Computed values

Crystal	Case	Method	Magnetic moment within the MoF's atomic spheres (at 145.31 fs) [μB]	Magnetic moment within the MoF's atomic spheres (at 187.81 fs) [μB]	Magnetic moment within the MoF's atomic spheres (at 253.19 fs) [μB]
initially clean Mo(110) with 4.8 F atoms added per nm²	recoil ejection of MoF from the surface, recoil of 9.81 eV along the outward normal given to the entire MoF group with the ligands it shares with neighbours, 10 Mo–Mo, 1 Mo–F and 2 F–Mo surface bonds, Mo 1.37 Å beneath the top atom, cell area 0.84 nm², 0 K, one trajectory	r2SCAN molecular dynamics	3.84	3.87	4.02